| Compound | Space group | System | Functional | Remark | E$_{f}$ [eV atom⁻¹] | experimental value |
|---|---|---|---|---|---|---|
| Hg4Zn2S3Te3 | Pm | - | DFT-PBEsol | - | -0.25 | - |
| Bi1 Sb1 Se1 Te2 | R3m, no. 160 | - | r²SCAN+D3(BJ) | doubtful: it includes the strain energy of another functional's geometry | -0.26 | - |
| CuSn4 | Ccce | - | BLYP | - | 0.21 | - |
| Cd2 Mn3 Te5 | R3m, no. 160 | - | DFT-PBEsol | not the ground state | -0.06 | - |
| Mo2 S3 Se3 W1 | Cm, no. 8 | 2D form, 1 layer | PET-OMAD-S+D3(BJ) (machine-learned potential) | - | -0.70 | - |
| S4 Se2 Zr3 | - | 2D form | PET-OMAD-S (machine-learned potential) | - | -1.49 | - |
| rhombohedral CsGeCl3 | R3m | - | PET-OMat-S (machine-learned potential) | - | -1.53 | - |
| Pb3ZrHf2O9 | Amm2 | - | optB86b-vdW | doubtful: it includes the strain energy of another functional's geometry | -2.76 | - |
| B1 Cs1 Se3 | P2$_{1}$/c, no. 14 | - | DFT-PBE | - | -0.59 | - |
| 3R-indium monoselenide | - | - | SevenNet-0+D3(BJ) (machine-learned potential) | - | -0.50 | formation enthalpy -118 kJ/mol, or -0.6115 eV/atom (rhombohedral, 298 K) |
| Na2 S1 Se2 | Cmc2$_{1}$, no. 36 | - | PET-OMat-S+D3(BJ) (machine-learned potential) | - | -0.70 | - |
| scandium niobate | Pc, no. 7 | - | DFT (r2SCAN) | doubtful: it includes the strain energy of another functional's geometry | -3.36 | - |
| Cl1 Cs2 F5 Pt1 | I4mm, no. 107 | - | PET-MAD-S 1.6 (machine-learned potential) | - | -2.26 | - |
| GeSnO4 | C2 | - | PBE+D3(BJ) | - | -1.44 | - |
| Cu3 Rh1 | Pm$\bar{3}$m, no. 221 | - | DFT-PBE | - | 0.05 | - |
| LiGaCl4 | C2/m | - | DFT (LDA) | doubtful: it includes the strain energy of another functional's geometry | -1.53 | - |